HfO2 [Pca21], C on O's site next to Ta on Hf's site, charge -3, at a 4-fold site of O, C1 symmetry, atom: the defect's C, with 1 Ta, 3 Hf and 1 O as neighbours by r2SCAN => single-atom (Einstein) wavenumber (stiffest axis, with all other atoms held) 826 cm-1, single-atom (Einstein) wavenumber (middle axis, with all other atoms held) 680 cm-1, single-atom (Einstein) wavenumber (softest axis, with all other atoms held) 644 cm-1
w-AlN, Li_Al–H_i complex, charge -1, C3v symmetry, atom: the defect's H, with 1 N and 1 Li as neighbours by r2SCAN => single-atom (Einstein) wavenumber (stiffest axis, with all other atoms held) 3477 cm-1, single-atom (Einstein) wavenumber (middle axis, with all other atoms held) 654 cm-1, single-atom (Einstein) wavenumber (softest axis, with all other atoms held) 649 cm-1